amorphous InGaZnO4, O atom (neighbours Ga at 1.85 Å (which has 4 O), Ga at 1.86 Å (4 O), Zn at 2.00 Å (4 O); 2.83 Å from the defect) at an O vacancy (charge +2; the missing O was bonded to 1 In and 2 Ga; nearest metals In at 2.1 Å, Ga at 2.6 Å, Ga at 2.7 Å, Ga at 2.8 Å and Zn at 3.0 Å), 1 eV broadening, energy scale calibrated to ZnO's measured peak
functional: r²SCAN with half a core hole
remark: not checked against measurements; a learned potential made the glass; includes a lasting rearrangement of the glass
O K-edge absorption cross section at the 1st of 4 peaks: 1.24 Mb
σ_abs at O K-edge peak 2 of 4: 1.27 Mb
oxygen K-edge X-ray absorption cross section at peak 3 of 4: 0.73 Mb
O K-edge XAS peak cross-section (peak 4 of 4): 0.48 Mb